Computed values

Crystal & System & Functional & Result \\
\hline
gaseous Ta(CH3)3Cl2 & - & PBE0-D3(BJ) & dipole moment 0.04 D; HOMO energy -8.26 eV; computed HOMO-LUMO gap 5.89 eV; zero-point energy 283.5 kJ/mol; standard entropy at 298 K 432 J/(mol K) \\
gaseous Rh(C2H4)2(HCOO) & - & ωB97X-D3(BJ) & dipole moment 1.79 D \\
isolated neutral Ne–Sc atom pair & lowest electronic state found, positive when Sc carries the partial positive charge & scalar-relativistic r2SCAN & dipole moment (1.5 Å apart) -1.73 D; dipole moment (1.6 Å apart) -1.86 D; dipole moment (1.8 Å apart) -2.16 D; dipole moment (2 Å apart) -2.39 D; dipole moment (2.2 Å apart) -1.75 D; dipole moment (2.4 Å apart) -1.52 D \\
isolated neutral Ne–Kr atom pair & lowest electronic state found, positive when Kr carries the partial positive charge & scalar-relativistic r2SCAN & dipole moment (2.8 Å apart) -0.10 D; dipole moment (3 Å apart) -0.05 D \\